First-principles data

## ScIrAl2, (001) film, about 14 Å thick (on the ordered crystal's own axes), with Ga for the outermost Al
HSE results
vacuum work function: 4.25 eV

## (100) PdBaSi$_{3}$ surface [I4mm], film thickness 8.7 Å
MS-PBEl results
vacuum work function: 3.39 eV

## (010) Zn$_{4}$Au$_{3}$Mg surface [C2/m], film thickness 7.3 Å
HSE results
remark: doubtful
vacuum work function: 3.94 eV

## (11-20) CuPd surface [R-3m], film thickness 9.4 Å
r²SCAN results
vacuum work function: 4.58 eV